Computed values

methylated a-SiO2 (SiOCH model) with 2.8 Si-CH3 and 1.4 OH per nm², (dimethylamino)dimethyl(octyl)silane adsorbed, surface cell area 2.90 nm², p = 10 Pa
functional: transition-state theory on ωB97M-V//r²SCAN+rVV10
remark: not checked against measurements; one patch of a glass that a learned potential made; the slab may have a lower form
log10 of the equilibrium fractional coverage by the intact molecule, ignoring reactions (250 °C): -6.5

amorphous Al2O3 surface bearing 7.2 OH groups per nm², reaction [C2H2N3]H* + MoCl5 → [C2H2N3]MoCl4* + HCl at a full inhibitor layer of 1,2,4-triazole (bound by triazole + OH* → C2H2N3* + H2O; 2.7 per nm²), less one molecule per cell,, surface cell area 1.11 nm², p = 10 Pa
functional: transition-state theory on rev-vdW-DF2//r²SCAN+rVV10
remark: not checked against measurements; an unconfirmed saddle; one patch of a glass that a learned potential made; the slab has a lower form; with estimated vibrations
log10 of the rate constant of the reaction from the adsorbed state in s⁻¹ (400 °C): -9.2

rutile TiO2 with 1 Ti replaced by P and 1 O by N in a supercell of 8 formula units, stress-free P1 cell, most stable atomic arrangement found, axes from the ideal rutile unit cell (a ≤ b)
functional: PBEsol
remark: not checked against measurements; the cell is polar, so this may be a frozen ferroelectric's response; undoped rutile TiO2 comes out much too soft; includes local shifts around the defects
ionic polarization from formal charges: 26.4 μC/cm²

the reaction Mo(NH3)(OH)* → Mo(NH3)* + OH* on Mo/N-terminated β-Mo2N(001)
functional: RPBE//rev-vdW-DF2
activation barrier from the adsorbed reactant: 0.69 eV